{"compound": "Nb6Mo5Cu", "space_group": "Immm", "system": "(001) surface, 20.2 Å film", "method": "r2SCAN+SOC", "N(E) within ~0.2 eV of EF [states/eV per atom]": 0.783}
{"compound": "calcium platinum hydride (CaPtH4)", "system": "(001)-oriented film, about 10 Å thick (on the ordered crystal's own axes), with Br for the outermost H", "method": "DFT (LDA)", "N(E) within ~0.2 eV of EF [states/eV per atom]": 0.214}